crystal; system; method; remark; isotropic hyperfine coupling constant of ¹⁷⁷Hf [MHz]; ¹⁷⁷Hf dipolar HFC A_dip (A∥ = A_iso + 2A_dip) [MHz]
monoclinic hafnia; Se-for-O substitution, charge -1, spin 1/2, on the O site with 3 Hf at a mean 2.08 Å, about C1 symmetry, nucleus: Hf with 7 O at 2.05 to 2.27 Å, 5.53 Å from the atom with the most spin; r²SCAN on HSE06 geometries; "hardly checked against measurements for such a metal; the orbital term is left out, and may be large; the isotropic part lacks core polarization"; 10.3; -0.29